crystal, symmetry, system, functional, volume [Å³/atom]
PbSiGe₂, "Pmm2, #25", under uniaxial strain of +4.5% in the [100] direction, rev-vdW-DF2, 28